First-principles data

## Na₂Li₂NpO₅ in No. 8, Ag replacing Na (site 1 of 2), 1 of 8 replaced
HSE06 results
calculated E_gap (HOMO-LUMO): 3.123 eV
total magnetization of the cell: 4 μB
maximum local spin moment: 0.991 μB

## Sn8Ge2S9Se in P1, neutral Sn-on-Ge antisite (next to 5 S and 1 Se), 40-atom cell
r²SCAN results
remark: doubtful: the k-points may have missed a band edge, or a crossing of bands
calculated E_gap (HOMO-LUMO): 0.123 eV

## Pb₃SnSSe₃ in No. 25, As replacing Se (site 2 of 3), 1 of 12 replaced
HSE06 results
calculated E_gap (HOMO-LUMO): 0.000 eV

## Bi₂SbSe₃ in No. 164, neutral native Bi interstitial, 36-atom simulation cell
TM results
calculated E_gap (HOMO-LUMO): 0.000 eV

## NbVO₅ in No. 5, neutral vacancy on the O sublattice (site 1 of 6), 28-atom simulation cell
DD-r2SCANH results
calculated E_gap (HOMO-LUMO): 2.475 eV

## Cd₂ZnS₂Te in No. 156, In replacing Cd (site 4 of 4), 25% In-doped
rSCAN results
calculated E_gap (HOMO-LUMO): 0.000 eV

## rutile SnO₂, Ni replacing Sn, 1 of 8 replaced
HSE06 results
calculated E_gap (HOMO-LUMO): 1.584 eV

## chalcopyrite MgSiP₂, Fe replacing Si, 1 of 10 replaced
WC results
calculated E_gap (HOMO-LUMO): 0.300 eV

## H4MnPO5F in P-1, neutral H vacancy (site 2 of 4), 24-atom cell
PBE0-1/3 results
calculated E_gap (HOMO-LUMO): 4.220 eV
total magnetization of the cell: 9 μB
maximum local spin moment: 4.646 μB

## Ga4AlAs4Sb in R3m
r²SCAN results
calculated E_gap (HOMO-LUMO): 0.127 eV

## BaCaZnSb₂ in No. 36, Ge replacing Sb (8-fold site), 1 of 12 replaced
HSE06 results
remark: doubtful: the run may have ended in a false, metastable or unconverged electronic or spin state
calculated E_gap (HOMO-LUMO): 0.000 eV

## BaGa in No. 166, neutral native Ba interstitial, 28-atom simulation cell
r²SCAN results
calculated E_gap (HOMO-LUMO): 0.000 eV

## cinnabar-type HgO, Co replacing Hg, 1 of 12 replaced
HSE06 results
calculated E_gap (HOMO-LUMO): 1.492 eV
total magnetization of the cell: 3 μB
maximum local spin moment: 2.669 μB

## In4PAsSb2 in P3m1, Bi substituting for As, 1 in 4
mBEEF results
calculated E_gap (HOMO-LUMO): 0.000 eV

## Bi₂Sb₂Te₃ in No. 166, As replacing Bi, 1 of 8 replaced
HISS results
calculated E_gap (HOMO-LUMO): 0.069 eV

## hexagonal LiO in No. 194, Ni replacing Li (site 2 of 2), 1 of 16 replaced
HISS results
calculated E_gap (HOMO-LUMO): 2.914 eV
total magnetization of the cell: 1 μB
maximum local spin moment: 1.526 μB

## tetragonal PbTiO₃ in No. 99, Si replacing Pb, 1 of 8 replaced
HSE06 results
calculated E_gap (HOMO-LUMO): 1.668 eV

## Na2H4AlO4Cl in P4/nmm, N substituting for O, 1 in 16
evGW0@r2SCAN results
calculated E_gap (HOMO-LUMO): 5.857 eV

## ZnCr2SnO6 in R3, neutral Cr-on-Sn antisite, 40-atom cell
GGA-PBEsol results
calculated E_gap (HOMO-LUMO): 0.000 eV

## Pb7HgTe8 in Pmmm, neutral Pb vacancy (site 2 of 4), 32-atom cell
GGA-PBEsol results
calculated E_gap (HOMO-LUMO): 0.000 eV

## ordered Mg₀.₈₇₅Zn₀.₁₂₅O in No. 166, In replacing Mg (site 2 of 4), 14.3% In-doped
PBE0 results
calculated E_gap (HOMO-LUMO): 0.000 eV

## ordered AlP₀.₈₇₅As₀.₁₂₅ in No. 38, neutral native As interstitial, 32-atom simulation cell
HSE06 results
calculated E_gap (HOMO-LUMO): 0.000 eV

## InGa₆AsSb₆ in No. 8, neutral vacancy on the Sb sublattice (site 3 of 6), 42-atom simulation cell
GGA-PBEsol results
calculated E_gap (HOMO-LUMO): 0.000 eV

## ordered Cd₀.₂₅Hg₀.₇₅Te in No. 115, Zn replacing Hg (site 2 of 2), 1 of 12 replaced
GGA-PBEsol results
calculated E_gap (HOMO-LUMO): 0.000 eV